Calculated properties

FeNiRuGe [No. 216] by r2SCAN => enthalpy of formation -0.12 eV per atom